Calculated properties

1. BaRh2Si9 (C2/c): DFT (r2SCAN) shear modulus 79 GPa, Young modulus 194 GPa
2. NbMn3Pd12 (P4/mmm): DFT (r2SCAN) shear modulus 69 GPa, Young modulus 183 GPa